Calculated properties

With the study of doping limits (r2SCAN, against HSE06's band edges), we obtain for ordered Hf0.5Zr0.5O2 [P21/c, #14] a n-type doping limit below the conduction-band bottom of 0.15 eV and a p-type doping limit above the valence-band top of 1.05 eV. With the study of doping limits (r2SCAN, against HSE06's band edges), we obtain for GaMg2AgS4 [I-42m, #121] a n-type doping limit below the conduction-band bottom of 0.847 eV and a p-type doping limit above the valence-band top of 0.83 eV. With the study of doping limits (r2SCAN+rVV10, against HSE06's band edges), we obtain for stannite ZnCu2SiTe4 a n-type doping limit below the conduction-band bottom of 0.70 eV, a p-type doping limit above the valence-band top of -0.13 eV and a lower doping limit of -0.13 eV. With the study of doping limits (r2SCAN, against HSE06's band edges), we obtain for Bi2Si3O9 [P63/m, #176] a n-type doping limit below the conduction-band bottom of 0.99 eV and a p-type doping limit above the valence-band top of 0.78 eV. Calculations on CaCN2 (calcium cyanamide) [R-3m, #166] with the study of doping limits (r2SCAN, against HSE06's band edges) yield a n-type doping limit below the conduction-band bottom of -0.01 eV, a p-type doping limit above the valence-band top of 0.97 eV and a higher doping limit of 0.97 eV. With the study of doping limits (r2SCAN+rVV10, against HSE06's band edges), we obtain for BiCsS2 [R-3m, #166] a n-type doping limit below the conduction-band bottom of -0.03 eV and a p-type doping limit above the valence-band top of 0.52 eV. With the study of doping limits (r2SCAN, against HSE06's band edges), we obtain for ordered Ga0.75Al0.25P [P-43m, #215] a n-type doping limit below the conduction-band bottom of -0.29 eV and a p-type doping limit above the valence-band top of -0.38 eV. Calculations on MgSr2TeO6 [C2/m, #12] with the study of doping limits (r2SCAN, against HSE06's band edges) yield a n-type doping limit below the conduction-band bottom of 0.64 eV. With the study of doping limits (r2SCAN+rVV10, against HSE06's band edges), we obtain for CdInPS [R3m] a n-type doping limit below the conduction-band bottom of -0.37 eV and a p-type doping limit above the valence-band top of 0.45 eV. With the study of doping limits (r2SCAN, against HSE06's band edges), we obtain for orthorhombic magnesium silicon nitride [Pna21, #33] a n-type doping limit below the conduction-band bottom of 0.83 eV and a p-type doping limit above the valence-band top of 0.65 eV. Calculations on MgZnS2 [P-4m2] with the study of doping limits (r2SCAN+rVV10, against HSE06's band edges) yield a n-type doping limit below the conduction-band bottom of 0.11 eV, a p-type doping limit above the valence-band top of 0.16 eV and a higher doping limit of 0.16 eV. With the study of doping limits (r2SCAN, against HSE06's band edges), we obtain for CdSiP2 [I-42d] a n-type doping limit below the conduction-band bottom of -0.09 eV and a p-type doping limit above the valence-band top of -0.07 eV. Calculations on AlCdCuS3 [Cm, #8] with the study of doping limits (r2SCAN+rVV10, against HSE06's band edges) yield a n-type doping limit below the conduction-band bottom of 0.59 eV and a p-type doping limit above the valence-band top of -0.07 eV. Calculations on CdAgTlTe3 [Cm, #8] with the study of doping limits (r2SCAN+rVV10, against HSE06's band edges) yield a n-type doping limit below the conduction-band bottom of -0.02 eV, a p-type doping limit above the valence-band top of 0.18 eV and a lower doping limit of -0.02 eV. With the study of doping limits (r2SCAN, against HSE06's band edges), we obtain for ordered Ge0.5Si0.5O2 [P3121, #152] a n-type doping limit below the conduction-band bottom of 0.18 eV. Calculations on CuYTe2 [P3m1, #156] with the study of doping limits (r2SCAN+rVV10, against HSE06's band edges) yield a n-type doping limit below the conduction-band bottom of 0.93 eV and a p-type doping limit above the valence-band top of -0.19 eV. With the study of doping limits (r2SCAN+rVV10, against HSE06's band edges), we obtain for defect chalcopyrite mercury indium selenide a n-type doping limit below the conduction-band bottom of -0.41 eV and a p-type doping limit above the valence-band top of 0.73 eV. Calculations on KPN2 [I-42d, #122] with the study of doping limits (r2SCAN+rVV10, against HSE06's band edges) yield a n-type doping limit below the conduction-band bottom of 2.56 eV, a p-type doping limit above the valence-band top of 0.19 eV and a higher doping limit of 2.56 eV. With the study of doping limits (r2SCAN, against HSE06's band edges), we obtain for Zr3Y4O12 [P-1, #2] a n-type doping limit below the conduction-band bottom of 1.00 eV and a p-type doping limit above the valence-band top of 1.79 eV. Calculations on Zn2P2Se6 (zinc phosphorus triselenide) [C2/m, #12] with the study of doping limits (r2SCAN+rVV10, against HSE06's band edges) yield a n-type doping limit below the conduction-band bottom of 1.14 eV and a p-type doping limit above the valence-band top of 0.00 eV. With the study of doping limits (r2SCAN+rVV10, against HSE06's band edges), we obtain for Tl9SbTe6 [I4, #79] a n-type doping limit below the conduction-band bottom of 0.47 eV and a p-type doping limit above the valence-band top of -0.22 eV. With the study of doping limits (r2SCAN, against HSE06's band edges), we obtain for chalcopyrite CuAlS2 [I-42d] a n-type doping limit below the conduction-band bottom of 1.475 eV and a p-type doping limit above the valence-band top of -0.28 eV. Calculations on jeppeite (potassium hexatitanate) [C2/m, #12] with the study of doping limits (r2SCAN, against HSE06's band edges) yield a n-type doping limit below the conduction-band bottom of -0.26 eV and a p-type doping limit above the valence-band top of 1.70 eV. With the study of doping limits (r2SCAN, against HSE06's band edges), we obtain for InLaS3 [Pnma, #62] a n-type doping limit below the conduction-band bottom of 0.067 eV and a p-type doping limit above the valence-band top of 0.31 eV.